DFT results

With r²SCAN, we obtain for As₂Ir₂Rb (I4/mmm) an enthalpy of formation of -0.5 eV per atom.
Calculations on KNi2S2 (I4/mmm) with PBE yield an enthalpy of formation of -0.6 eV per atom.
With PBE, we obtain for Sc2Ni2In (P4/mbm) an enthalpy of formation of -0.5 eV per atom.
Calculations on IrOs₃Zr₂ (R3̄m) with r²SCAN yield an enthalpy of formation of -0.5 eV per atom.
Calculations on AgAuBe₆₈ (P3) with r²SCAN yield an enthalpy of formation of 0.0 eV per atom.
With r2SCAN+rVV10, we obtain for Tl2AlTeI3 (P21) an enthalpy of formation of -0.6 eV per atom.
Calculations on CaCl₆Pb (P312) with r2SCAN+rVV10 yield an enthalpy of formation of -1.6 eV per atom.
Calculations on K₂Li₃O₄Y (P1̄) with r2SCAN+rVV10 yield an enthalpy of formation of -2.3 eV per atom.
With r²SCAN, we obtain for zinc indium selenide (Pmm2) an enthalpy of formation of -0.7 eV per atom.
With r2SCAN+rVV10, we obtain for antiperovskite InNNi₃ an enthalpy of formation of -0.2 eV per atom.
Calculations on CNb₂Se₂ (P3̄m1) with r2SCAN+rVV10 yield an enthalpy of formation of -0.9 eV per atom.
With PBE, we obtain for Cu₄ScSn₂Zr (P6̄m2) an enthalpy of formation of -0.3 eV per atom.
With r²SCAN, we obtain for GaNiY₃ (C2/m) an enthalpy of formation of -0.4 eV per atom.
Calculations on Rh₂Te₄Zr (C2/m) with r2SCAN+rVV10 yield an enthalpy of formation of -0.6 eV per atom.
Experimentally, MoO3 (Pnma) has a formation enthalpy of -180 kcal/mol. With r2SCAN+rVV10, we obtain for MoO3 (Ima2) an enthalpy of formation of -2.1 eV per atom.
Calculations on B₂Ir₂Zn (I4/mmm) with r²SCAN yield an enthalpy of formation of -0.2 eV per atom.
With r²SCAN, we obtain for TiNiGe (Pnma) an enthalpy of formation of -0.7 eV per atom.
Calculations on Co₃Sc₂Si₅ (P4/mnc) with PBEsol yield an enthalpy of formation of -0.8 eV per atom.
Calculations on BaMgSn (P4/nmm) with r²SCAN yield an enthalpy of formation of -0.7 eV per atom.
With r²SCAN, we obtain for NaNdO₄Ti (P4/nmm) an enthalpy of formation of -3.2 eV per atom.
Calculations on Er₂Ni₂Pb (Cmmm) with r²SCAN yield an enthalpy of formation of -0.6 eV per atom.
With r2SCAN+rVV10, we obtain for ClIMn (P3m1) an enthalpy of formation of -1.2 eV per atom.
Calculations on Ba₂BiO₆Pu (C2/m) with r²SCAN yield an enthalpy of formation of -2.7 eV per atom.
Calculations on Cl₂CsLi (P4/nmm) with r²SCAN yield an enthalpy of formation of -2.2 eV per atom.